Calculated properties

crystal	space group	system	method	surface energy [J/m²]
CoPd	R-3m	(11-20) surface, 6.6 Å thick	DFT (PBEsol)	2.09